Within GGA-PBEsol, Mo2W (Fmmm, no. 69) is found to have a volume of 15.4 Å³/atom.

calcite-type sodium nitrate was studied in HSE06@PBE, where its calculated band gap equals 5.21 eV.

ordered Ta0.5Nb0.5Sb (Imm2, no. 44) was studied in GGA-PBEsol, where its bulk modulus equals 143 GPa.

Within GGA-PBEsol, Hg5STe4 (I4/mmm) (remark: doubtful: it includes the strain energy of another functional's geometry) is found to have an energy of formation of -0.02 eV/atom.